transition-state theory on PBEsol with r2SCAN+rVV10's prefactor run on lone Fe ad-atom on Cu(110) (remark: the same calculation in r2SCAN+rVV10 missed its lab check on barriers; the adatom is metastable, as it's lower once it enters or rearranges the surface) finished: single-path hopping rate in the most favorable direction at 25 °C = 5.7e+06 s⁻¹, single-path hopping rate in the most favorable direction at 100 °C = 8e+07 s⁻¹, single-path hopping rate in the most favorable direction at 250 °C = 1.6e+09 s⁻¹, single-path hopping rate in the most favorable direction at 400 °C = 8.8e+09 s⁻¹
transition-state theory on RPBE with r2SCAN+rVV10's prefactor run on lone Pb ad-atom on Au(111) (remark: the same calculation in r2SCAN+rVV10 missed its lab check on barriers; only a scale, as the barrier is under 3 kT) finished: single-path hopping rate in the most favorable direction at 25 °C = 6.6e+10 s⁻¹, single-path hopping rate in the most favorable direction at 100 °C = 1.2e+11 s⁻¹, single-path hopping rate in the most favorable direction at 250 °C = 2.2e+11 s⁻¹, single-path hopping rate in the most favorable direction at 400 °C = 3.2e+11 s⁻¹